When Pt3Ti2 (C2/m) is calculated with GGA-PBEsol, the electronic DOS in a window of about ±0.2 eV centered on the Fermi energy is 0.838 states/eV per atom, the polycrystalline shear modulus in the Voigt-Reuss-Hill approximation is 86.04 GPa, the E_Hill is 228.9 GPa, the Poisson's ratio (Voigt–Reuss–Hill average) is 0.330, the longitudinal acoustic velocity (polycrystalline average) is 4.754 km s⁻¹ and the transverse elastic wave velocity in the polycrystal is 2.394 km s⁻¹.